Simulation summary

compound; space group; case; theory; remark; result
NiSi; Pnma; Os interstitial defect (Os_i); PBEsol on r2SCAN geometries; "not checked against measurements; it pushes an atom of Ni off its site"; Os defect formation energy (reference: elemental bulk Os) 1.34 eV
Ta4N5; I4/m; F at a vacancy trap on the N sublattice, the lowest of the inequivalent N sites, F next to 4 Ta and 12 N, including the vacancy's formation, F taken from HF with release of H2, removed N referred to the pure element; r2SCAN+rVV10 on rescaled r2SCAN geometries; not checked against measurements; "E_sol (no ZPE) 2.66 eV; E_sol incl. r2SCAN ZPE 2.59 eV"